Computed values

According to one-shot HSE06 on r²SCAN+rVV10 orbitals and geometries, an isolated slab with 6 metal-atom layers built from bulk P42/nmc HfO$_{2}$ in the (110) orientation (atomic oxygen chemisorbed as peroxide, 1 per side in each 26 Å² surface cell, axes of the 3.6 × 3.6 × 5.2 Å cell) (remark: not checked against measurements) has an energy of the parent bulk crystal relative to the bulk monoclinic (P21/c) phase of 155.5 meV per cation.
At the LDA on r²SCAN+rVV10 geometries level, a free-standing (111) slab of polar orthorhombic (Pca21) Hf$_{0.5}$Zr$_{0.5}$O$_{2}$ with 3 cation layers (polar axis along c, alternating Hf and Zr planes, 4 H$_{2}$O adsorbed per 45 Å² surface cell on each side) (remark: not checked against measurements) shows an energy of the parent bulk crystal relative to the bulk monoclinic (P21/c) phase of 43.3 meV per cation.
According to one-shot HSE06 on r²SCAN+rVV10 orbitals and geometries, a free-standing (101) slab of polar orthorhombic (Pca21) ZrO$_{2}$ with 4 cation layers (spontaneous polarization along c, (1×2) supercell, 1 O²⁻/74 Å² shifted from the − face to the + face) (remark: not checked against measurements) has an energy of the parent bulk crystal relative to the bulk monoclinic (P21/c) phase of 62.4 meV per cation.